HSE06 run on KCl2F (P-6m2) finished: magnetic moment per atom = 0.00 μB/atom
r²SCAN run on sodium thorium titanium oxide Na2ThTi3O9 (Pnma) finished: magnetic moment per atom = 0.00 μB/atom
optB86b-vdW run on ZrCl3 (R-3c) finished: magnetic moment per atom = 0.00 μB/atom
r²SCAN run on yttrium technetium boride YTcB2 (Pnma) finished: magnetic moment per atom = 0.00 μB/atom